Simulation summary

- CH3OH* on Rh(100): rev-vdW-DF2 minimum bond length from adsorbed-species oxygen to surface rhodium 2.24 Å, r(C–H) within the adsorbate 1.10 Å, r(C–O) within the adsorbate 1.45 Å, r(O–H) within the adsorbate 0.98 Å